Computed values

With r2SCAN+rVV10, we obtain for the reaction Nb-O + H2O → Nb-OH + H-O of one molecule with one Nb-O bond in amorphous Nb2O5 (at one 2 Å bond picked as typical, with the attacked Nb bonded to 6 O, and the leaving O to 2 Nb at an angle of 163° to the bond, in the product) (remark: a learned potential made the glass; other bonds change too; the attacked bond doesn't fully break) a distance of the departing oxygen atom from the attacked niobium atom of 2.18 angstrom, a distance between the attacked Nb and the O of the molecule of 2.19 angstrom, an internuclear distance r from the transferred H to the O of the attacking molecule of 2.33 angstrom and a distance d(O–H) between the leaving and transferred atoms of 0.97 angstrom.